Simulation summary

[PBE] monoclinic Ta2VMoP4 (space group Pm), +2% [010] uniaxial strain, lateral dimensions fixed: mean distance to the nearest neighbour = 2.454 Å, shortest distance from P to its first shell of neighbours = 2.414 Å, longest distance from P to its first shell of neighbours = 3.009 Å
[r2SCAN] cubic K2SnBr6 (space group Fm-3m), on the lattice of K2SeBr6: mean distance to the nearest neighbour = 2.852 Å, mean distance from the Sn site to its 6 nearest neighbours = 2.607 Å